First-principles data

bare ZrN(100), ordered monolayer of the thiol C18H38S (R-SH → RS* + ½ H2, R = octadecyl) | optB88-vdW on rev-vdW-DF2 geometries (remark: this kind of calculation missed its lab check) | surface density that minimises the energy per adsorbed molecule (3.18, 3.82 and 4.77 compared) 3.82 molecules/nm²
bare tetragonal SrTiO3(001), SrO-ended, ordered monolayer of C6H6O (R-OH → RO* + H*, R = phenyl, H* on a surface anion) | rev-vdW-DF2 (remark: this kind of calculation missed its lab check) | surface density that minimises the energy per adsorbed molecule (2.2, 3.3 and 4.95 compared) 2.20 molecules/nm²
adsorbate-free rutile-type TiO₂(110), ordered monolayer of the phosphonic acid C6H6F9O3P (R-PO(OH)2 → RPO3H* + H*, R = 1H,1H,2H,2H-perfluorohexyl, H* on a surface anion) | optB88-vdW on rev-vdW-DF2 geometries (remark: this kind of calculation missed its lab check; sensitive to the slab's thickness; at one density or more, protons moved, so the layer isn't quite the equation's product) | surface density that minimises the energy per adsorbed molecule (2.09, 2.61 and 3.49 compared) 2.09 molecules/nm²
bare θ-TaN(0001), ending in Ta, ordered monolayer of the amine C4H11N (R-NH2 → RNH2*, R = butyl) | BEEF-vdW on rev-vdW-DF2 geometries (remark: this kind of calculation missed its lab check) | surface density that minimises the energy per adsorbed molecule (3.84, 4.48 and 5.38 compared) 4.48 molecules/nm²
clean RuAl(110) surface, ordered monolayer of the phosphonic acid C6H7O3P (R-PO(OH)2 → RPO3* + H2, R = phenyl) | rev-vdW-DF2 (remark: this kind of calculation missed its lab check; r2SCAN+rVV10's magnetism here may be an artefact; at one density or more, the molecules pull a cation off the surface, and may etch it) | packing density with the lower energy per molecule (3.19 vs. 3.99) 3.19 molecules/nm²
clean Pt(111), ordered monolayer of the alcohol C12H26O (R-OH → RO* + ½ H2, R = dodecyl) | optB88-vdW on rev-vdW-DF2 geometries (remark: this kind of calculation missed its lab check) | surface density that minimises the energy per adsorbed molecule (3.75, 4.28 and 5 compared) 3.75 molecules/nm²
bare Cu(100), ordered monolayer of the amine C6H7N (R-NH2 → RNH2*, R = phenyl) | rev-vdW-DF2 (remark: this kind of calculation missed its lab check; at one density or more, not every molecule is bonded to the surface) | surface density that minimises the energy per adsorbed molecule (3.94, 4.51 and 5.26 compared) 3.94 molecules/nm²
clean Rh(111), ordered monolayer of the phosphonic acid C18H39O3P (R-PO(OH)2 → RPO3* + H2, R = octadecyl) | BEEF-vdW on rev-vdW-DF2 geometries (remark: this kind of calculation missed its lab check) | surface density that minimises the energy per adsorbed molecule (3.22, 4.02 and 4.6 compared) 4.02 molecules/nm²
hydroxylated α-Al2O3(0001), with 15.3 bridging OH per nm², ordered monolayer of the aminosilane C10H12F5NSi (O-H* + R-SiMe2(NMe2) → O-SiMe2R* + HNMe2, R = pentafluorophenyl) | r2SCAN+rVV10 on rev-vdW-DF2 geometries (remark: this kind of calculation missed its lab check; at one density or more, includes a rearrangement of the surface) | surface density that minimises the energy per adsorbed molecule (2.04, 2.56 and 3.41 compared) 2.04 molecules/nm²
clean TiN(100) surface, ordered monolayer of the carboxylic acid C19H38O2 (R-COOH → RCOO* + ½ H2, R = octadecyl) | rev-vdW-DF2 (remark: this kind of calculation missed its lab check) | surface density that minimises the energy per adsorbed molecule (3.2, 3.74 and 4.48 compared) 4.48 molecules/nm²
bare (001) facet of the β polymorph of Mo₂N, ordered monolayer of the amine C8H19N (R-NH2 → RNH2*, R = octyl) | BEEF-vdW on rev-vdW-DF2 geometries (remark: this kind of calculation missed its lab check; r2SCAN+rVV10's magnetism here may be an artefact) | packing density with the lower energy per molecule (3.69 vs. 5.54) 3.69 molecules/nm²
bare GaN(10-10), ordered monolayer of the thiol C2H6S (R-SH → RS* + H*, R = ethyl, H* on a surface anion) | rev-vdW-DF2 (remark: this kind of calculation missed its lab check) | surface density that minimises the energy per adsorbed molecule (2.43, 3.04 and 4.06 compared) 3.04 molecules/nm²